- tetragonal SrMgZnGa2 (I-4m2): mBEEF volume 22.2 Å^3/atom
- Ge3TeSe8 (R-3m): LDA volume 23.0 Å^3/atom